Computed values

formula, space group, case, method, remark, surface energy per unit area [J m⁻²]
(101)-oriented Ca₃Cu₂O₄Cl₂ surface, I4/mmm, 11.5 Å thick, PBEsol, doubtful: it includes the strain energy of another functional's geometry, 1.05